Simulation summary

Crystal; Symmetry; Method; Energy of formation [eV/atom]
GdPt5Sb; #148; r²SCAN; -0.73
Ca5Ta4O15; #165; HSE; -3.09
PuCu6Ga6; #71; r²SCAN; -0.25
Al11O15N; #1; r²SCAN+rVV10; -3.18